* tetragonal bismuth oxyselenide (space group No. 139), uniaxially strained by +0.75% along [001]: PBEsol wavenumber of the lowest-lying optical phonon at the Brillouin zone centre (negative if imaginary) 57.40 cm-1